An O atom (bonded to 3 In and 1 Zn; 3.59 Å from the defect) at interstitial H (charge -1; as a hydroxyl; nearest metals Ga at 2.4 Å, Zn at 2.5 Å, Zn at 2.6 Å, In at 2.7 Å and In at 2.8 Å) in a-InGaZnO4 (cooling rate 3 K/ps) was studied in r2SCAN (remark: such values missed their lab check; a learned potential made the glass; metals trap two of the electrons, and in HSE06 such forms are almost never as stable as charge +1; includes a lasting rearrangement of the glass), where its quadrupole coupling C_Q of ¹⁷O equals 3.98 MHz and its field-gradient asymmetry η equals 0.12.